First-principles data

We ran transition-state theory on ωB97M-V//r²SCAN+rVV10 on MoO2Cl2 adsorbed on Si(100)-(2×1) with two Cl per dimer, one on each dimer atom (lateral cell area 1.18 nm², under 10 Pa of gas) (remark: not checked against measurements) and found that its log10 of the equilibrium fractional coverage by the intact molecule, ignoring reactions (250 °C) is -9.8. When (cyclopentadienyl)tris(dimethylamido)hafnium adsorbed on a full inhibitor layer of butanal (bound by butanal → C4H8O*; 0.9 per nm²) on a-Si<sub>3</sub>N<sub>4</sub> with an areal density of 4.3 per nm² for NH<sub>2</sub> and 4.3 per nm² for NH (lateral cell area 1.16 nm², under 10 Pa of gas) is calculated with transition-state theory on r²SCAN+rVV10 (remark: not checked against measurements; one patch of a glass that a learned potential made; the slab has a lower form; with estimated vibrations), the log10 of the equilibrium fractional coverage by the intact molecule, ignoring reactions (250 °C) is -4.8. We ran transition-state theory on HSE06-D3(BJ)//r²SCAN+rVV10 on H2 adsorbed on amorphous SiO2 with 4.1 OH per nm², carrying the product of O-H* + Ru(tmm)(CO)3 → O-Ru(CO)3(tmm·H)* (1.45 nm² cell, gas at 10 Pa) (remark: not checked against measurements; one patch of a glass that a learned potential made; the slab has a lower form) and found that its log10 of the equilibrium fractional coverage by the intact molecule, ignoring reactions (250 °C) is -8.0. We ran transition-state theory on HSE06-D3(BJ)//r²SCAN+rVV10 on bis(ethylcyclopentadienyl)ruthenium adsorbed on a full inhibitor layer of bis(dimethylamino)dimethylsilane (bound by SiMe2(NMe2)2 + H* → SiC4H12N* + C2H7N; 3.1 per nm²) on a-Ta<sub>2</sub>O<sub>5</sub> (4.7 OH/nm²) (lateral cell area 1.27 nm², under 10 Pa of gas) (remark: not checked against measurements; one patch of a glass that a learned potential made; the slab has a lower form; with estimated vibrations) and found that its log10 of the equilibrium fractional coverage by the intact molecule, ignoring reactions (250 °C) is -8.9. When (tert-butylimido)tris(dimethylamido)tantalum adsorbed on a full inhibitor layer of aniline (bound by aniline → C6H6N* + ½ H2; 1.9 per nm²) on clean Ru(0001) surface (lateral cell area 1.57 nm², under 10 Pa of gas) is calculated with transition-state theory on rev-vdW-DF2//r²SCAN+rVV10 (remark: not checked against measurements; with estimated vibrations), the log10 of the equilibrium fractional coverage by the intact molecule, ignoring reactions (250 °C) is -7.7. When bis(ethylcyclopentadienyl)ruthenium adsorbed on a full inhibitor layer of butylamine (bound by BuNH2 → C4H10N* + ½ H2; 6.1 per nm²) on bare Cu(111) (1.48 nm² cell, gas at 10 Pa) is calculated with transition-state theory on r²SCAN+rVV10 (remark: not checked against measurements; with estimated vibrations), the log10 of the equilibrium fractional coverage by the intact molecule, ignoring reactions (250 °C) is -11.2. When hexamethyldisilazane adsorbed on clean TiN(100) surface (lateral cell area 1.16 nm², under 10 Pa of gas) is calculated with transition-state theory on r²SCAN+rVV10 (remark: not checked against measurements), the log10 of the equilibrium fractional coverage by the intact molecule, ignoring reactions (250 °C) is -5.7. When HfCl4 adsorbed on a full inhibitor layer of trimethoxy(propyl)silane (bound by Si(nPr)(OMe)3 → SiC5H13O2* + CH2O* + ½ H2; 2.0 per nm²), less one molecule per cell, on clean W(110) surface (lateral cell area 1.48 nm², under 10 Pa of gas) is calculated with transition-state theory on optB88-vdW//r²SCAN+rVV10 (remark: not checked against measurements; the reference layer relaxed to a lower form; with estimated vibrations), the log10 of the equilibrium fractional coverage by the intact molecule, ignoring reactions (250 °C) is 0.0. When MoO2Cl2 adsorbed on a full inhibitor layer of 3-hexyne (bound by hexyne + H* → C6H11*; 2.7 per nm²), less one molecule per cell, on amorphous TiO2 with 4.1 OH per nm² (1.46 nm² cell, gas at 10 Pa) is calculated with transition-state theory on optB88-vdW//r²SCAN+rVV10 (remark: not checked against measurements; one patch of a glass that a learned potential made; with estimated vibrations), the log10 of the equilibrium fractional coverage by the intact molecule, ignoring reactions (400 °C) is -6.1. When bis(cyclopentadienyl)dihydridomolybdenum adsorbed on a full inhibitor layer of (dimethylamino)trimethylsilane (bound by SiMe3(NMe2) → SiC5H14N* + ½ H2; 2.0 per nm²), less one molecule per cell, on bare Mo(110) (1.54 nm² cell, gas at 10 Pa) is calculated with transition-state theory on r²SCAN+rVV10 (remark: not checked against measurements; with estimated vibrations), the log10 of the equilibrium fractional coverage by the intact molecule, ignoring reactions (250 °C) is 0.0. When MoO2Cl2 adsorbed on bare Co(0001) (0.84 nm² cell, gas at 10 Pa) is calculated with transition-state theory on r²SCAN+rVV10, the log10 of the equilibrium fractional coverage by the intact molecule, ignoring reactions (250 °C) is 0.0. We ran transition-state theory on r²SCAN+rVV10 on MoO2Cl2 adsorbed on a full inhibitor layer of methanesulfonic acid (bound by MeSO3H + OH* → CH3SO3* + H2O; 3.6 per nm²) on a-Al<sub>2</sub>O<sub>3</sub> (7.2 OH/nm²) (lateral cell area 1.11 nm², under 10 Pa of gas) (remark: not checked against measurements; one patch of a glass that a learned potential made; the slab has a lower form; with estimated vibrations) and found that its log10 of the equilibrium fractional coverage by the intact molecule, ignoring reactions (400 °C) is -7.2.